Calculated properties

crystal  space group  case  theory  remark  result
FrAgSnF6  P312, No. 149  -  HISS  -  shear modulus (Hill average) 6.54 GPa; Young's modulus (Hill average) 17.67 GPa; elastic constant C11 35.71 GPa; elastic constant C12 24.85 GPa; elastic constant C13 12.40 GPa; elastic constant C33 20.82 GPa
MgY4In3  -  (100) film, about 10 Å thick ({110} on the underlying cubic axes), with Ga for the outermost In  r²SCAN  -  work function 3.58 eV
Ga2Al2BAs5(11-20) surface  R3m, No. 160  5.8 Å thick  PET-OMat-S (machine-learned potential)  -  surface energy 0.52 J/m2
Co4PtNi15  P4/mmm, No. 123  point defect Ga_{Co} (site 1 of 2), dopant: Ga, 25%  HSE  -  density of states within about 0.4 eV of the Fermi level 0.326 states/eV per atom; spin polarisation near the Fermi level -36.27 %; net spin moment of the cell 17.83 μB; largest spin moment on one atom 2.254 μB
TaWN2(11-20) surface  P3m1, No. 156  6.0 Å thick  HSE  doubtful: the cells may differ in a second way, such as a distortion that only some of them made, so their differences needn't come from the stated change  density of states within about 0.2 eV of the Fermi level 0.258 states/eV per atom
NbV2C2  R-3m, No. 166  -  r²SCAN+SOC  -  density of states within about 0.4 eV of the Fermi level 0.513 states/eV per atom
Ti3Ni  Imm2  Fe substituting for Ni, 1 in 9  r²SCAN  -  density of states within about 0.4 eV of the Fermi level 1.081 states/eV per atom
CrSeI  P21/m, No. 11  point defect Sb_{Se}, 1 out of 8  r²SCAN+rVV10  doubtful  lattice constant a 6.512 Å; lattice constant b 3.784 Å; lattice constant c 6.583 Å; mean distance from the doped site to its 3 nearest neighbours 2.712 Å; change in volume per atom 0.506 %
In2AlF6  C2/m  (010) surface, 10.8 Å film  r²SCAN  doubtful  work function 5.61 eV
La2Rh2In  Cmce, No. 64  -  SevenNet-l3i5 (machine-learned potential)  doubtful: it relaxed to a cell whose proportions differ from the given one's by over 8%  shear modulus (Hill average) 13.95 GPa; Young's modulus (Hill average) 39.37 GPa; highest zone-centre vibration of the computed cell 174.5 cm⁻¹; Poisson's ratio (Hill average) 0.411; longitudinal speed of sound in a polycrystal 3.329 km/s; transverse speed of sound in a polycrystal 1.294 km/s
MgYRh  P-62m, No. 189  -  HSE  -  density of states within about 0.2 eV of the Fermi level 0.438 states/eV per atom
Zr3TaN2(010) surface  Cmcm, No. 63  11.0 Å thick  r²SCAN+D3(BJ)-ATM  -  work function 3.62 eV